Simulation summary

We ran r²SCAN+rVV10//rev-vdW-DF2 on the dissociation of adsorbed HCOOH to adsorbed HCO and OH on the Ir(111) surface with CH2CHCH2 preadsorbed at a coverage of 2.9 nm⁻² (simulation cell of 1.03 nm² in the surface plane) (remark: the same calculation in rev-vdW-DF2 missed its lab check on clean surfaces' barriers) and found that its E_TS − E_IS, with the adsorbed reactant as initial state is 0.22 eV, its reverse reaction barrier with respect to separately adsorbed products is 0.40 eV and its TS energy shift, covered minus clean surface, gas-referenced is 0.00 eV.